First-principles data

stannite-type Cu2ZnSiTe4 by AMSET without the carriers' screening of phonons (r2SCAN's bands fitted to HSE06's, with spin-orbit coupling) -> AMSET-calculated electron mobility μ_e at room temperature 568 cm²/(V s), AMSET-calculated power factor (PF) at room temperature, maximised over electron concentration 15.5 μW/(cm K²), Seebeck coefficient calculated with AMSET at room temperature and an electron concentration of 10¹⁹ cm⁻³ -195 μV K⁻¹, ZT at optimal n-type doping (T = 300 K, assumed κ_L) 0.36, AMSET electron mobility along the second-best axis at room temperature 592 cm²/(V s), intrinsic electron–polar-phonon scattering rate at room temperature 10.5 per ps
DySbTe3 in R3m by r2SCAN+rVV10 -> E_f -0.87 eV per atom
Ti2CuIn in I4/mmm by r2SCAN -> mean atomic volume 16.6 Å³/atom
BaGaAlO4 in C2 by HSE06 -> calculated energy band gap 5.36 eV
Cu3GeSe4 in I-42m by r2SCAN+rVV10 -> calculated energy band gap 0.00 eV
KGaTe2 in I-42d by HSE06+D3 -> calculated energy band gap 2.15 eV
ZrGe2O6 in P-31m, temperature: 300, grain: 1 by r2SCAN -> highest principal lattice thermal conductivity (LTC) at room temperature from an r2SCAN phonon BTE calculation 17.74 W/m-K, isotope-pure κ_ph at room temperature, averaged over directions (BTE, r2SCAN) 17.55 W/m-K, four-phonon contribution to the total scattering rate of heat-carrying phonons at room temperature (BTE, r2SCAN) 2.4 %, Λ_50 at room temperature (phonon BTE, r2SCAN) 53.9 nm, r2SCAN-BTE κ_l ∥ a at room temperature 17.74 W/m-K, lattice thermal conductivity along the b axis at room temperature (BTE, r2SCAN) 17.74 W/m-K
BaFe(PO4)F2 in P21/c by Boltzmann equation in r2SCAN+U -> relative contribution of phonon coherences to the lattice thermal conductivity at room temperature (BTE, r2SCAN+U) 19.22 %, mean relative phonon linewidth at room temperature (r2SCAN+U) 2.5 %
Bi2TeS2 in Pnma by r2SCAN+rVV10 -> shear modulus 11 GPa, elastic modulus 29 GPa
GeSiS4 in I-4 by r2SCAN+rVV10 -> shear modulus 20 GPa, elastic modulus 49 GPa
GdPt3 in Pm-3m by r2SCAN -> E_f -1.00 eV per atom
CaFe2O4-type BaGd2O4 by r2SCAN -> mean atomic volume 16.1 Å³/atom